First-principles data

Na2GeOsO6 (#1) | DFT (r2SCAN) | energy above hull: 32 meV/atom | cohesive energy: 4.72 eV/atom | density: 5.64 g/cm³ | formation energy with spin-orbit coupling: -1.604 eV/atom
ZrPd6Ag (#123) | DFT (r2SCAN) | volume: 15.8 Å³/atom
Mn2NiSi (I-4m2) | DFT (r2SCAN) | net magnetic moment: 0.08 μB/atom
CeCdAsO (#129) | DFT (r2SCAN) | mean Bader basin volume (Ce): 19.6 Å³ | mean Bader basin volume (Cd): 19.3 Å³ | mean Bader basin volume (As): 29.0 Å³ | mean Bader basin volume (O): 13.4 Å³
Bi3CoO7 (#40) | r2SCAN+U | electrons per atom (filled shells, Bi 6s): 1.6 | band centre from the valence band top (filled shells, Bi 6s): -8.84 eV | electrons per atom (filled shells, Bi 6p): 1.2 | band centre from the valence band top (filled shells, Bi 6p): -4.53 eV | electrons per atom (filled shells, Co 3d): 7.1 | band centre from the valence band top (filled shells, Co 3d): -2.54 eV
ZrSb (#63) | DFT (r2SCAN) | calculated band gap: 0.00 eV
Sc4PSe3 (#65) | DFT (r2SCAN) | permittivity at 633 nm (ε1): -0.16 | permittivity at 633 nm (ε2): 3.9
ScAl2CON (R-3m) | DFT (r2SCAN) | nearest neighbours (Al–O): 1.86 Å | nearest neighbours (Al–N): 1.90 Å | nearest neighbours (Al–C): 2.00 Å | nearest neighbours (Sc–O): 2.12 Å | nearest neighbours (Sc–C): 2.37 Å
V4O7F5 (P1) | r2SCAN+U | elastic constant (C24): -9.1 GPa | elastic constant (C25): -2.2 GPa | elastic constant (C26): 2.2 GPa | elastic constant (C34): -5.8 GPa | elastic constant (C35): -1.6 GPa | elastic constant (C36): -1.4 GPa
C4H20N4O6P2Zn (#14) | r2SCAN+rVV10 | bulk over shear modulus: 3.26 | longitudinal sound speed: 4.67 km/s | transverse sound speed: 2.18 km/s | mean sound speed: 2.45 km/s | Debye temperature: 365 K | minimum lattice thermal conductivity: 1.3 W/(m K)
Mn4ZnInN2 (#187) | DFT (r2SCAN) | formation energy: -0.35 eV/atom
ScHf2Ir9 (#123) | DFT (r2SCAN) | volume: 15.2 Å³/atom